First-principles data

| Formula | Theory | Remark | per-path rate constant for adatom hopping on the terrace at 25 °C [s⁻¹] |
|---|---|---|---|
| isolated Cu adatom at an Sn-alloyed B-type step edge on Cu(111) (Sn in alternate edge sites) | transition-state theory on RPBE with r²SCAN+rVV10's prefactor | the same calculation in r2SCAN+rVV10 missed its lab check on barriers; the adatom is metastable, as it's lower once it enters or rearranges the surface; the added element's arrangement is assumed | 9.4e+10 |